Calculated properties

Q: What does r²SCAN on HSE06 geometries give for Mg replacing In adjacent to Sn replacing In in cubic diindium trioxide (charge +1, spin 1/2, on the In site with 6 O at a mean 2.18 Å and the In site with 6 O at a mean 2.19 Å, about C1 symmetry, nucleus: O with 1 Mg at 2.09 Å and 2 In at 2.29 Å, with the most spin)?
A: The quadrupole coupling eQVzz/h of ¹⁷O is -10.9 MHz and the net spin on the atom (in its Voronoi cell) is 0.660 electrons.

Task: estimate the r²SCAN result for an In atom (bonded to 6 O and 1 H; to 6 O without the defect; 2.11 Å from the defect) at interstitial H (charge -1; as H on metal; nearest metals Zn at 1.7 Å, In at 2.1 Å, In at 2.2 Å, In at 3.0 Å and In at 3.0 Å) in amorphous InZnO_x (In/Zn = 2/1) (remark: not checked against measurements; a learned potential made the glass; usually not the lowest form at this charge; without the cell's charged background, about 0.2 eV higher per unit of positive charge; with the core hole its sign may differ).
Answer: initial-state In 1s binding-energy shift (relative to its element's mean in the defect-free film) 0.19 eV and initial-state In 1s binding-energy shift (relative to the same atom without the defect) 0.09 eV

Q: What does PBEsol on r²SCAN+rVV10 geometries give for a shorted capacitor of polar (Pca21) ZrO2 (111) between Ru(0001) electrodes (6 cation planes thick, hcp Ru strained to fit the film, abrupt single-domain model, polarization counted from cubic fluorite, with 1/2 O removed for each outermost cation at its top interface, polarized toward the top interface) (remark: not checked against measurements; includes any change in the interface's reconstruction)?
A: The energy change from the stoichiometric interface (relative to O2 at 0 K, uncorrected) is 3.47 eV per O removed.

Q: What does rev-vdW-DF2 give for CH$_3$O adsorbed on Mo(321) with a precoverage of 2.7 CH$_2$CHCH$_2$ nm⁻² (cell cross-section 1.11 nm^2) (remark: the layer rearranges into a higher form than its reference, and a lower one may exist)?
A: The shortest bond from adsorbate O to surface Mo is 2.10 Å, the C-H bond length within the adsorbate is 1.10 Å and the C-O bond length within the adsorbate is 1.43 Å.

Task: estimate the PBEsol on rescaled r²SCAN geometries result for an isolated 1.14 nm thick (001) slab of TaP (tantalum monophosphide) in I4$_1$md (thickness: 8 atomic layers, termination: asymmetric (Ta on top), top-side adsorbate: ordered O at 9 atoms/nm², temperature: 300 K, transport axis: in-plane <100> with the higher conductance) (remark: not checked against measurements).
Answer: ballistic conductance per width (Fermi level shifted by -0.2 eV) 6.14 G₀/nm, ballistic conductance per width (Fermi level shifted by -0.1 eV) 5.52 G₀/nm, ballistic conductance per width (Fermi level shifted by +0.1 eV) 3.97 G₀/nm and ballistic conductance per width (Fermi level shifted by +0.2 eV) 3.78 G₀/nm

Q: What does r²SCAN+rVV10 give for the reaction N(surface) + 3 HF(g) → 3 F(surface) + NH3(g) on AlN(10$\bar{1}$0) with one F on each top Al and one H on each top N, after 2.2 N per nm² are each replaced by 3 F (0.93 nm^2 surface supercell) (remark: not checked against measurements; a rebuilt layer, which a real surface needn't reach)?
A: The mean reaction energy (from zero up to this coverage) is -3.10 eV and the mean reaction energy (from 1.1 per nm² up to this coverage) is -3.83 eV.

Task: estimate the r²SCAN+rVV10 result for a polar o-phase (Pca21) ZrO$_2$ (001) film with 6 layers of metal ions and vacuum on both sides (polarization along c, 1 F⁻ adsorbed on the positive surface and 1 H⁺ on the negative surface per 27 Å² cell) (remark: not checked against measurements; rough, as the bare film leaves this phase).
Answer: energy change from the bare film (per pair of charges put on the faces, taking up HF, negative if favorable) -1.337 eV

Q: What does rev-vdW-DF2 give for an ordered monolayer of the sulfonic acid C10H5F17O3S (R-SO3H → RSO3* + ½ H2, R = 1H,1H,2H,2H-perfluorodecyl) on clean RuAl(110) (grafting density 2.28 molecules/nm², 2 per simulation cell) (remark: this kind of calculation missed its lab check; r2SCAN+rVV10's magnetism here may be an artefact; such tilts were far too large)?
A: The mean tilt of the tails from the surface normal is 56 degrees.

Q: What does ωB97M-V//ωB97X-D3(BJ) give for the product complex of the gas-phase silylation Ni(Me-amd)2 + SiH4 → Ni(Me-amd)(SiH3) + HMe-amd (singlet; HMe-amd: N,N'-dimethylacetamidine, Me-amd: N,N'-dimethylacetamidinate) (remark: not checked against measurements)?
A: The enthalpy at 298 K relative to the separated reactants is -40.2 kJ/mol.

Q: What does r²SCAN give for C_As at the As core of the 30° Shockley partial dislocation in AlAs (aluminium arsenide) in F$\bar{4}$3m (Burgers vector 1/6⟨112⟩, line along ⟨110⟩, glide plane (111), core structure: glide set, with its core atoms paired along the line, one defect per 16.1 Å of line) (remark: this method missed its lab check in Si; includes the potential of a charged line, which depends on the cell)?
A: The binding energy to the dislocation (positive if they attract, Fermi level 0.69 eV above the valence band) is 0.63 eV and the binding energy to the dislocation (positive if they attract, Fermi level 1.05 eV above the valence band) is 0.63 eV.

Task: estimate the PBEsol ΔSCF on r²SCAN+rVV10 geometries result for a Cl atom (bonded to 3 Ta of the surface) of reacted TaCl5 (split into Cl3Ta (on Ta) and 2 × Cl (on Ta)) on adsorbate-free Ta (110) facet (θ = 0.81 nm⁻²) (remark: its lab check passed, but had no case like this; other products may be lower).
Answer: core-level Cl 2p3/2 binding energy (from the Fermi level, calibrated to one measured line) 199.73 eV

Q: What does harmonic transition-state theory on RPBE//rev-vdW-DF2 give for the dissociation of adsorbed CH$_3$CH$_2$OH into adsorbed CH$_3$CH$_2$O and H on CO-precovered Ir(111) (7.8 CO per nm²) (cell cross-section 1.03 nm^2) (remark: the layer rearranges into a higher form than its reference, and a lower one may exist; the reactant is unbound in this method, so this means little)?
A: The log10 of the forward rate constant in s⁻¹ (200 °C) is 4.5, the log10 of the forward rate constant in s⁻¹ (300 °C) is 5.9 and the log10 of the forward rate constant in s⁻¹ (400 °C) is 6.9.